Computed values

Task: estimate the BEEF-vdW result for Ba2ScAuS6 (Fm-3m).
Answer: D(E) averaged from about 0.2 eV below to about 0.2 eV above E$_{F}$ 0.659 states/eV per atom

Q: What does HSE12 give for Cs2KSnOF5 (I4mm) (-0.8% uniaxial strain along [110])?
A: The calculated band gap is 5.23 eV.

Task: estimate the rMS-RPBEl result for MoH3F3 (R3m) (at 12 GPa) (remark: doubtful).
Answer: electron band mass 2.90 m0

Q: What does PET-OMAD-S+D3(BJ) (machine-learned potential) give for Al$_{5}$GaSb$_{5}$As (P1)?
A: The formation energy per atom is -0.08 eV per atom.